{"formula": "Ba₃Ag₂P₄", "sg": "C2/m", "xc": "HSE06", "calculated band-gap energy [eV]": 0.00}
{"formula": "LaFeO₃", "sg": "Imma", "xc": "HSE06", "remark": "doubtful", "calculated band-gap energy [eV]": 1.82}
{"formula": "ZnAl4As4S", "sg": "R3m", "xc": "optB86b-vdW", "calculated band-gap energy [eV]": 1.31}
{"formula": "α-Hg₂MoO₄", "sg": "C2/c", "xc": "evGW0@r2SCAN", "calculated band-gap energy [eV]": 3.06}
{"formula": "chalcopyrite ZnGeAs₂", "case": "2 GPa", "xc": "HSE06", "calculated band-gap energy [eV]": 1.22, "experimental value": "ZnGeAs2 (chalcopyrite, I-42d) at ambient pressure: band gap = 1.15 eV (300 K)"}
{"formula": "CaCdPH", "sg": "P6₃mc", "case": "biaxially strained by +1% in the (0001) plane", "xc": "r2SCAN-L", "calculated band-gap energy [eV]": 1.47}
{"formula": "Ge₂H₁₂B₂N₂", "sg": "P2₁/c", "xc": "GW (G₀W₀@r2SCAN)", "calculated band-gap energy [eV]": 6.57}
{"formula": "Sr₂Cu₂O₅", "sg": "Pbam", "case": "uniaxially strained by -1.2% along [100]", "xc": "HSE06", "remark": "doubtful", "calculated band-gap energy [eV]": 0.43}
{"formula": "RbKCdO2", "sg": "I4mm", "case": "-1.5% biaxial strain in the (001) plane", "xc": "r2SCANh", "calculated band-gap energy [eV]": 2.76}
{"formula": "HfPd2In", "sg": "P4/mmm", "case": "+1.5% uniaxial strain along [100]", "xc": "HSE06", "calculated band-gap energy [eV]": 0.00, "experimental value": "unstrained HfPd2In (Heusler, Fm-3m): band gap = 0 eV (a metal, no gap)"}
{"formula": "Cu₂Se₃", "sg": "R3̄m", "xc": "HSEsol", "calculated band-gap energy [eV]": 0.00}
{"formula": "PtAgCu₆", "sg": "P4/mmm", "xc": "r2SCAN+SOC", "calculated band-gap energy [eV]": 0.00}
{"formula": "PdIn", "sg": "C2/m", "xc": "HSEsol", "calculated band-gap energy [eV]": 0.00, "experimental value": "PdIn (B2, Pm-3m): band gap = 0 eV (a metal, no gap)"}
{"formula": "Mg4AgAl3", "sg": "P4/mmm", "xc": "HSEsol+SOC", "calculated band-gap energy [eV]": 0.00}
{"formula": "SrAuIn", "sg": "Pnma", "case": "biaxially strained by +2.25% in the (001) plane", "xc": "AM05", "calculated band-gap energy [eV]": 0.00}
{"formula": "Ni7PtSn8", "sg": "P-3m1", "xc": "HISS", "calculated band-gap energy [eV]": 0.00}
{"formula": "IrGe4", "sg": "P3121", "case": "-4.5% biaxial strain in the (0001) plane", "xc": "HISS", "calculated band-gap energy [eV]": 0.00}
{"formula": "Cu4GeTe5", "sg": "R-3m", "xc": "HSE06", "calculated band-gap energy [eV]": 0.00}
{"formula": "chalcopyrite MgSnSb₂", "xc": "PBEsol", "calculated band-gap energy [eV]": 0.33}
{"formula": "La4IrO7", "sg": "C2/m", "case": "at 4 GPa", "xc": "r²SCAN", "calculated band-gap energy [eV]": 0.00}
{"formula": "3R graphite (C)", "xc": "TASK", "calculated band-gap energy [eV]": 0.00, "experimental value": "C (adamantine): band gap = 5.6 eV (300 K)"}
{"formula": "C₆H₄F₈N₂O₆", "sg": "P1̄", "case": "[100] axis strained by -1.5%, remaining dimensions unchanged", "xc": "HSE06+D3", "calculated band-gap energy [eV]": 6.32}
{"formula": "C12H12N2S2", "sg": "P-1", "case": "at 3 GPa", "xc": "HSE12s", "calculated band-gap energy [eV]": 3.12}
{"formula": "Zr₃AlN", "sg": "Cmcm", "case": "biaxially strained by +1.6% in the (010) plane", "xc": "r2SCAN+D3(BJ)-ATM", "calculated band-gap energy [eV]": 0.00}